We ran PBEsol on GaAlNP (space group #156) (uniaxial strain ε = -1% along [11-20]) and found that its average lateral strain is 0.282 %.
We ran PBE on HfZr4C2N3 (space group #166) (uniaxial strain ε = +3.6% along [0001]) and found that its average lateral strain is -0.775 %.
We ran PBEsol on Ga5P2As3 (space group #160) (uniaxial strain ε = +0.75% along [11-20]) and found that its average lateral strain is -0.172 %.
We ran PBE on HgSiNP (space group #156) (uniaxial strain ε = +1.5% along [11-20]) and found that its average lateral strain is -0.359 %.
When MnZn5O6 (space group #156) (uniaxial strain ε = +1.5% along [11-20]) is calculated with PBE, the average lateral strain is -0.546 %.
When rutile SnO2 (space group P42/mnm) (+0.75% uniaxial strain along [001]) is calculated with PBE, the average lateral strain is -0.272 %.
When CuGaO2 (space group #160) (uniaxial strain ε = +2.25% along [11-20]) is calculated with PBEsol, the average lateral strain is -1.021 %.
When TaGe2 (space group P6222) (+1% uniaxial strain along [0001]) is calculated with r2SCAN, the average lateral strain is -0.192 %.
We ran PBEsol on wurtzite AlAs (space group #186) (uniaxial strain ε = -2.4% along [11-20]) and found that its average lateral strain is 0.596 %.
We ran PBE on Pb2SnHfO6 (space group #160) (uniaxial strain ε = -4.5% along [11-20]) and found that its average lateral strain is 1.440 %.
When HfZr3O8 (space group #121) (uniaxial strain ε = +0.5% along [001]) is calculated with PBE, the average lateral strain is -0.048 %.
When KNaFeF4 (space group #107) (uniaxial strain ε = +2% along [001]) is calculated with PBEsol, the average lateral strain is -0.526 %.
We ran PBE on MnFeNi (space group #107) (uniaxial strain ε = +2.25% along [001]) (remark: not the ground state) and found that its average lateral strain is -0.621 %.
We ran PBEsol on MnCoPd3Ni3 (space group #115) (uniaxial strain ε = -1% along [001]) and found that its average lateral strain is 0.383 %.
When Cu2ZnSnS4 (space group #82) (uniaxial strain ε = +0.5% along [001]) is calculated with PBEsol, the average lateral strain is -0.197 %.
We ran PBEsol on Ba2F2ClI (space group P4mm) (+1% uniaxial strain along [110]) and found that its average lateral strain is -0.350 %.